First-principles data

Be2InSi2N5 (P21) | r²SCAN | calculated electronic band gap: 3.83 eV
AsCrCuO₅ (C2/c) | r²SCAN | calculated electronic band gap: 0.93 eV
Cr₂Ge₃O₁₀ (Cm) | HSE06 | calculated electronic band gap: 1.51 eV
Ca₂F₁₂Li₂LuNd (P3) | r2SCAN0 (remark: 4f levels left out) | calculated electronic band gap: 11.67 eV
HgZn4Se5 (P21) | HSE06 | calculated electronic band gap: 1.87 eV
Ge₂ScW (Cmmm) | r²SCAN | calculated electronic band gap: 0.00 eV
Ba₄Ir₂O₁₂Ti (R3̄m) | HSE06 | calculated electronic band gap: 1.83 eV
LaGaO2 (P21) | r²SCAN | calculated electronic band gap: 0.00 eV